{"compound": "hydroxylated m-ZrO2(-111) with 4.5 bridging OH/nm²", "system": "reaction O-H* + Ru(tmm)(CO)3 → O-Ru(CO)3(tmm·H)* (Ru(tmm)(CO)3 = tricarbonyl(trimethylenemethane)ruthenium) at a full inhibitor layer of butanethiol (bound by BuSH + OH* → C4H9S* + H2O; 3.0 per nm²), less one molecule per cell,, 1.33 nm² supercell", "method": "r2SCAN+rVV10", "remark": "an unconfirmed saddle", "reacting H···C separation at the transition state [Å]": 1.25, "reacting Ru···O separation at the transition state [Å]": 3.17, "reacting O···H separation at the transition state [Å]": 1.59, "reacting Ru···C separation at the transition state [Å]": 2.39}
{"compound": "P21/c monoclinic phase of HfO2 with Gd dopants on 3.12% of cation sites and Ta co-dopants on 3.12%", "system": "σ = 0, single SQS configuration, Hf30GdTaO64", "method": "LDA", "remark": "not checked against measurements", "relative energy (polar Pca2_1 phase = 0) [meV per formula unit]": -45.1}
{"compound": "bare W(110) versus amorphous Si3N4 with 4.3 NH2 and 4.3 NH per nm²", "system": "initial uptake of dichlorobis(cyclopentadienyl)hafnium after the inhibitor acetylacetone (enol) (100 Pa; a layer with a one-molecule gap in each cell wherever it stays), precursor at 10 Pa", "method": "transition-state theory on optB88-vdW//r2SCAN+rVV10 (no better than guessing on published processes)", "remark": "r2SCAN+rVV10 missed its lab check on sticking probabilities; first steps on ideal surfaces, not a film's selectivity; one patch of a glass that a learned potential made; the limits are for a further step that takes 1 s or no time; the reference surface relaxed to a lower form; the slab has a lower form; this approach missed its lab check on selectivity; uptake on W(110) may be too high", "lower limit of log10 of the uptake-rate ratio W(110)/Si3N4 at 150 °C": 0.0, "upper bound on log10 of the uptake-rate ratio, W(110) to Si3N4, at 150 °C": 25.0}
{"compound": "gas-phase dissociation BMe2(OMe)⁺ → BMe(OMe)⁺ + CH3", "method": "ωB97M-V//ωB97X-D3(BJ)", "remark": "not checked against measurements", "ΔE of dissociation at 0 K [eV]": 0.43}